GaAlP<sub>2</sub> [Ima2] / DFT (PBE) / ΔE vs. P-4m2 order -0.342 meV per atom